Simulation summary

reconstructed hydroxylated hexagonal La₂O₃(0001) with OH groups after adsorption of 3.3 HF/nm², reaction HF(g) → HF(surface, split or whole), simulation cell with a 1.20 nm² cross-section parallel to the surface; RPBE//r2SCAN+rVV10 (remark: not checked against measurements; a rebuilt layer, which a real surface needn't reach); mean reaction energy (from zero up to this coverage): -1.50 eV; mean reaction energy (from 1.7 per nm² up to this coverage): -1.64 eV
Br/Si(100), coverage 8.5 Br nm⁻², adsorbed on the clean p(2×2) buckled-dimer reconstruction, reaction 1/2 Br2(g) → Br(surface), simulation cell with a 1.18 nm² cross-section parallel to the surface; rev-vdW-DF2//r2SCAN+rVV10 (remark: r2SCAN+rVV10 missed its lab check on metals; a rebuilt layer, which a real surface needn't reach); mean reaction energy (from zero up to this coverage): -1.83 eV; mean reaction energy (from 6.8 per nm² up to this coverage): -0.21 eV
restructured clean m-HfO₂(001) after adsorption of 0.9 HBr molecules per nm², reaction HBr(g) → HBr(surface, split or whole), simulation cell with a 1.05 nm² cross-section parallel to the surface; HSE06//r2SCAN+rVV10 (remark: not checked against measurements); mean reaction energy (from zero up to this coverage): -2.51 eV
hydroxylated rutile SnO2(110), with 4.7 terminal OH and 4.7 bridging OH per nm², after replacing 2.3 OH per nm² by Cl, reaction OH(surface) + 1/2 Cl2(g) → Cl(surface) + 1/2 O2(g) + 1/2 H2(g), simulation cell with a 1.29 nm² cross-section parallel to the surface; rev-vdW-DF2//r2SCAN+rVV10 (remark: not checked against measurements; sensitive to the slab's thickness); mean reaction energy (from zero up to this coverage): 1.24 eV
originally bare (0001) face of alpha-Al₂O₃ after uptake of 0.7 HF molecules per square nanometer, reaction HF(g) → HF(surface, split or whole), simulation cell with a 1.37 nm² cross-section parallel to the surface; r2SCAN+rVV10 (remark: not checked against measurements); mean reaction energy (from zero up to this coverage): -2.45 eV
Cu(110) slab, initially bare, with F surface coverage of 22.3 atoms per square nanometre, reaction 1/2 F2(g) → F(surface), simulation cell with a 0.72 nm² cross-section parallel to the surface; r2SCAN+rVV10 (remark: this method missed its lab check; a rebuilt layer, which a real surface needn't reach); mean reaction energy (from zero up to this coverage): -2.97 eV; mean reaction energy (from 16.7 per nm² up to this coverage): -2.79 eV
initially bare TiN(100), after replacing 1.4 N per nm² by 2 O each, reaction N(surface) + 2 H2O(g) → 2 O(surface) + NH3(g) + 1/2 H2(g), 0.71 nm² cell; rev-vdW-DF2//r2SCAN+rVV10 (remark: not checked against measurements; a rebuilt layer, which a real surface needn't reach); mean reaction energy (from zero up to this coverage): -1.35 eV
(0001) surface of GaN, three quarters of its topmost gallium atoms capped by OH and the remainder by H₂O, following adsorption of 1.9 HCl per square nanometer, reaction HCl(g) → HCl(surface, split or whole), simulation cell with a 1.05 nm² cross-section parallel to the surface; rev-vdW-DF2//r2SCAN+rVV10 (remark: not checked against measurements; a rebuilt layer, which a real surface needn't reach; the polar slab has an unscreened field; the starting surface has a lower form); mean reaction energy (from zero up to this coverage): -1.19 eV; mean reaction energy (from 1.0 per nm² up to this coverage): -1.05 eV
initially bare RuAl(110), after adsorbing 12.0 O per nm², reaction H2O(g) → O(surface) + H2(g), 1.00 nm² cell; r2SCAN+rVV10 (remark: this method missed its lab check; a rebuilt layer, which a real surface needn't reach; r2SCAN+rVV10's magnetism here may be an artefact; this coverage is unstable against its neighbours, or a lower structure was missed); mean reaction energy (from zero up to this coverage): -1.21 eV
hydroxylated α-quartz SiO₂(0001) (9.7 geminal silanols/nm²) after adsorption of 4.2 HCl/nm², reaction HCl(g) → HCl(surface, split or whole), simulation cell with a 1.44 nm² cross-section parallel to the surface; (RPA+rSE)@PBEsol//r2SCAN+rVV10 (remark: not checked against measurements); mean reaction energy (from zero up to this coverage): -0.22 eV
Cl-substituted, initially bare wurtzite ZnO(10-10) (3.0 O nm⁻² removed, 2 Cl added per O removed), reaction O(surface) + 2 HCl(g) → 2 Cl(surface) + H2O(g), simulation cell with a 1.34 nm² cross-section parallel to the surface; RPBE//r2SCAN+rVV10 (remark: not checked against measurements; a rebuilt layer, which a real surface needn't reach); mean reaction energy (from zero up to this coverage): -1.94 eV; mean reaction energy (from 1.5 per nm² up to this coverage): -2.07 eV
hydroxylated bixbyite Y2O3(111), with 3.1 bridging OH per nm², after replacing 2.1 OH per nm² by Cl, reaction OH(surface) + HCl(g) → Cl(surface) + H2O(g), 1.94 nm² cell; RPA@PBEsol//r2SCAN+rVV10 (remark: not checked against measurements); mean reaction energy (from zero up to this coverage): -0.89 eV
initially clean amorphous InGaZnO₄ with 0.9 O atoms per nm² each replaced by 2 Cl, reaction O(surface) + Cl2(g) → 2 Cl(surface) + 1/2 O2(g), simulation cell with a 1.16 nm² cross-section parallel to the surface; RPBE//r2SCAN+rVV10 (remark: not checked against measurements; one patch of a glass that a learned potential made); mean reaction energy (from zero up to this coverage): -1.71 eV
Mo(110) slab, initially bare, with N surface coverage of 14.3 atoms per square nanometre, reaction N(g) → N(surface), simulation cell with a 0.84 nm² cross-section parallel to the surface; RPBE//r2SCAN+rVV10 (remark: r2SCAN+rVV10 missed its lab check; a rebuilt layer, which a real surface needn't reach); mean reaction energy (from zero up to this coverage): -5.93 eV
hydroxylated anatase TiO2(001), with 4.7 terminal OH per nm², after replacing 1.6 OH per nm² by Br, reaction OH(surface) + 1/2 Br2(g) → Br(surface) + 1/2 O2(g) + 1/2 H2(g), 1.28 nm² cell; RPBE//r2SCAN+rVV10 (remark: not checked against measurements; a rebuilt layer, which a real surface needn't reach); mean reaction energy (from zero up to this coverage): 1.87 eV
2×1-reconstructed Si₀.₅Ge₀.₅(100) surface, one H per dimer atom, after 4.9 H per square nanometre are replaced by Cl, reaction H(surface) + 1/2 Cl2(g) → Cl(surface) + 1/2 H2(g), simulation cell with a 1.23 nm² cross-section parallel to the surface; r2SCAN+rVV10 (remark: this method missed its lab check on metals; one random arrangement of the alloy); mean reaction energy (from zero up to this coverage): -1.73 eV
Ru(0001) slab, initially bare, with O surface coverage of 4.0 atoms per square nanometre, reaction 1/2 O2(g) → O(surface), simulation cell with a 0.76 nm² cross-section parallel to the surface; RPBE//r2SCAN+rVV10 (remark: r2SCAN+rVV10 missed its lab check); mean reaction energy (from zero up to this coverage): -2.61 eV; mean reaction energy (from 1.3 per nm² up to this coverage): -2.62 eV
initially clean NiSi(010) (Pnma setting, b the shortest axis) after adsorption of 7.1 H/nm², reaction 1/2 H2(g) → H(surface), simulation cell with a 1.13 nm² cross-section parallel to the surface; r2SCAN+rVV10 (remark: not checked against measurements; a rebuilt layer, which a real surface needn't reach; the starting surface has a lower form); mean reaction energy (from zero up to this coverage): -0.55 eV; mean reaction energy (from 3.5 per nm² up to this coverage): -0.46 eV
hydroxylated β-Ga₂O₃(010) surface (5.8 terminal OH nm⁻², 5.8 bridging OH nm⁻²) after substitution of Cl for 8.7 OH nm⁻², reaction OH(surface) + HCl(g) → Cl(surface) + H2O(g), simulation cell with a 1.37 nm² cross-section parallel to the surface; r2SCAN+rVV10 (remark: not checked against measurements; a rebuilt layer, which a real surface needn't reach); mean reaction energy (from zero up to this coverage): -0.13 eV; mean reaction energy (from 5.8 per nm² up to this coverage): 0.36 eV
Al(100) slab, initially bare, with Cl surface coverage of 6.3 atoms per square nanometre, reaction HCl(g) → Cl(surface) + 1/2 H2(g), simulation cell with a 1.27 nm² cross-section parallel to the surface; r2SCAN+rVV10 (remark: this method missed its lab check; a rebuilt layer, which a real surface needn't reach); mean reaction energy (from zero up to this coverage): -1.43 eV
initially bare bixbyite In2O3(111), after replacing 1.7 O per nm² by S, reaction O(surface) + H2S(g) → S(surface) + H2O(g), simulation cell with a 1.78 nm² cross-section parallel to the surface; RPBE//r2SCAN+rVV10 (remark: not checked against measurements); mean reaction energy (from zero up to this coverage): -1.11 eV; mean reaction energy (from 0.6 per nm² up to this coverage): -1.11 eV
Ag(111) slab, initially bare, with Cl surface coverage of 4.6 atoms per square nanometre, reaction HCl(g) → Cl(surface) + 1/2 H2(g), simulation cell with a 0.86 nm² cross-section parallel to the surface; RPBE//r2SCAN+rVV10 (remark: r2SCAN+rVV10 missed its lab check); mean reaction energy (from zero up to this coverage): -0.34 eV
F adsorbed on clean InP(110), coverage 2.7 nm⁻², reaction HF(g) → F(surface) + 1/2 H2(g), simulation cell with a 1.47 nm² cross-section parallel to the surface; RPBE//r2SCAN+rVV10 (remark: r2SCAN+rVV10 missed its lab check on metals; a rebuilt layer, which a real surface needn't reach); mean reaction energy (from zero up to this coverage): -0.43 eV
Pd(110) slab, initially bare, with Cl surface coverage of 1.2 atoms per square nanometre, reaction HCl(g) → Cl(surface) + 1/2 H2(g), simulation cell with a 0.86 nm² cross-section parallel to the surface; r2SCAN+rVV10 (remark: this method missed its lab check; its electronic state is in doubt; r2SCAN+rVV10's magnetism here may be an artefact); mean reaction energy (from zero up to this coverage): -1.25 eV